Computed values

| compound | system | method | remark | thermochemical threshold energy at 0 K [eV] |
|---|---|---|---|---|
| electron-induced heterolysis GaF(OH)$_{2}$ → GaF(OH)⁺ + OH⁻ in the gas phase | - | PBE0-D3(BJ)//ωB97X-D3(BJ) | not checked against measurements | 11.06 |
| the gas-phase dissociative ionization e⁻ + PEt3 → PEt2 + C2H5⁺ + 2 e⁻ | - | B2GP-PLYP-D3(BJ)//ωB97X-D3(BJ) | not checked against measurements | 11.01 |
| Cl⁻ + SbHCl⁺ ion-pair channel of gas-phase SbHCl$_{2}$ under electron impact | - | r2SCAN-D4//ωB97X-D3(BJ) | not checked against measurements | 8.30 |
| gas-phase dissociative ionization e⁻ + GaMe2(dmp) → GaMe2⁺ + dmp + 2 e⁻ | dmp: 3-dimethylaminopropyl | r2SCAN-D4//ωB97X-D3(BJ) | not checked against measurements | 9.58 |
| gas-phase dissociative electron attachment e⁻ + HfCl(NMe2)3 → Hf(NMe2)3⁻ + Cl | - | ωB97M-V//ωB97X-D3(BJ) | not checked against measurements | 5.62 |
| dissociative electron ionisation of an isolated SiOCl(OH) molecule into SiO(OH)⁺, atomic chlorine and 2 outgoing electrons | - | ωB97M-V//ωB97X-D3(BJ) | not checked against measurements | 13.62 |
| F⁻ + GeCl$_{3}$⁺ ion-pair channel of gas-phase GeFCl$_{3}$ under electron impact | - | CCSD(T)//ωB97X-D3(BJ) | not checked against measurements | 10.31 |
| gas-phase dissociative electron attachment e⁻ + CF2=CFCH=CH2 → CH2CHCCF2⁻ + F | parent molecule: 1,1,2-trifluoro-1,3-butadiene | ωB97M-V//ωB97X-D3(BJ) | not checked against measurements | 3.09 |
| gas-phase dissociative electron attachment e⁻ + SnH(OMe)3 → Sn(OMe)3⁻ + H | - | PBE0-D3(BJ)//ωB97X-D3(BJ) | not checked against measurements | -0.15 |
| gas-phase dissociative electron attachment e⁻ + C3H8 → nPr + H⁻ | parent molecule: propane | PBE0-D3(BJ)//ωB97X-D3(BJ) | not checked against measurements | 3.55 |
| OH⁻ + MoCl fragmentation channel in DEA to gaseous MoCl(OH) | - | CCSD(T)//ωB97X-D3(BJ) | not checked against measurements | 2.31 |
| gas-phase dissociative ionization e⁻ + TMDSO → (CH3)2SiHOSi(CH3)2 + H⁺ + 2 e⁻ | parent molecule: 1,1,3,3-tetramethyldisiloxane | PBE0-D3(BJ)//ωB97X-D3(BJ) | not checked against measurements | 17.44 |
| dissociative electron capture by gaseous OsO$_{3}$F$_{2}$ to give OsO$_{3}$F⁻ and atomic fluorine | - | ωB97M-V//ωB97X-D3(BJ) | not checked against measurements | -0.39 |
| the gas-phase ion-pair formation e⁻ + Ru(Me-amd) → Ru⁺ + Me-amd⁻ + e⁻ | Me-amd: N,N'-dimethylacetamidinato | CCSD(T)//ωB97X-D3(BJ) | not checked against measurements; a ground state's spin is unsure; an atom's spin-orbit lowering may be too small | 8.36 |
| H⁻ + Si(O)H$_{2}$⁺ ion-pair channel of gas-phase SiH$_{3}$O under electron impact | parent molecule: siloxy radical | PBE0-D3(BJ)//ωB97X-D3(BJ) | not checked against measurements | 11.14 |
| gas-phase dissociative electron attachment e⁻ + SiEtCl → SiEt + Cl⁻ | - | B2GP-PLYP-D3(BJ)//ωB97X-D3(BJ) | not checked against measurements | 0.98 |
| gas-phase dissociative electron attachment e⁻ + SnMeF2 → SnF2 + CH3⁻ | - | CCSD(T)//ωB97X-D3(BJ) | not checked against measurements | 0.66 |
| gas-phase dissociative electron attachment e⁻ + cyclohexene → C6H9⁻ (SMILES [CH]1C=CCCC1) + H | - | ωB97M-V//ωB97X-D3(BJ) | not checked against measurements | 3.33 |
| gas-phase dissociative ionization e⁻ + AlH2(OEt) → AlH2 + OEt⁺ (rearranged) + 2 e⁻ | - | r2SCAN-D4//ωB97X-D3(BJ) | not checked against measurements | 11.07 |
| gas-phase dissociative ionization e⁻ + SiH2F(NsBu2) → SiHF(NsBu2) + H⁺ + 2 e⁻ | - | B2GP-PLYP-D3(BJ)//ωB97X-D3(BJ) | not checked against measurements | 17.53 |
| gas-phase ion-pair formation e⁻ + TeH(OMe) → Te(OMe)⁺ + H⁻ + e⁻ | - | ωB97M-V//ωB97X-D3(BJ) | not checked against measurements | 10.18 |
| gas-phase dissociative electron attachment e⁻ + SiH3(OEt) → SiH2(OEt)⁻ + H | - | CCSD(T)//ωB97X-D3(BJ) | not checked against measurements | 2.61 |
| gas-phase ion-pair formation e⁻ + TaF4(OtBu) → TaF3(OtBu)⁺ + F⁻ + e⁻ | - | r2SCAN-D4//ωB97X-D3(BJ) | not checked against measurements | 9.09 |
| electron-induced heterolysis CH$_{3}$CO → CO⁺ + CH$_{3}$⁻ in the gas phase | parent molecule: acetyl radical | r2SCAN-D4//ωB97X-D3(BJ) | not checked against measurements | 14.62 |
| the gas-phase ion-pair formation e⁻ + HfH2F → HfHF⁺ + H⁻ + e⁻ | - | ωB97M-V//ωB97X-D3(BJ) | not checked against measurements; a structure keeps a stray imaginary mode | 9.62 |
| the gas-phase dissociative ionization e⁻ + Ta(tBu)F4 → Ta(tBu)F3⁺ (rearranged) + F + 2 e⁻ | - | B2GP-PLYP-D3(BJ)//ωB97X-D3(BJ) | not checked against measurements | 12.56 |
| gas-phase electron-impact dissociative ionization LaO + e⁻ → La⁺ + O + 2e⁻ | - | PBE0-D3(BJ)//ωB97X-D3(BJ) | not checked against measurements; an atom's spin-orbit lowering may be too small | 13.17 |
| the gas-phase ion-pair formation e⁻ + CrI3 → CrI2⁺ (rearranged) + I⁻ + e⁻ | - | PBE0-D3(BJ)//ωB97X-D3(BJ) | not checked against measurements | 7.48 |
| electron-induced heterolysis GeH(OH)$_{3}$ → GeH(OH)$_{2}$⁺ + OH⁻ in the gas phase | - | B2GP-PLYP-D3(BJ)//ωB97X-D3(BJ) | not checked against measurements | 10.19 |
| the gas-phase dissociative ionization e⁻ + SiF(OH)3 → Si(OH)3⁺ + F + 2 e⁻ | - | B2GP-PLYP-D3(BJ)//ωB97X-D3(BJ) | not checked against measurements | 13.66 |
| gas-phase dissociative electron attachment e⁻ + AlMeBr2 → AlMeBr⁻ + Br | - | r2SCAN-D4//ωB97X-D3(BJ) | not checked against measurements | 2.90 |
| NH$_{2}$⁺ + WF$_{5}$ + 2e⁻ fragmentation channel of gas-phase WF$_{5}$(NH$_{2}$) under electron impact | - | ωB97M-V//ωB97X-D3(BJ) | not checked against measurements | 14.34 |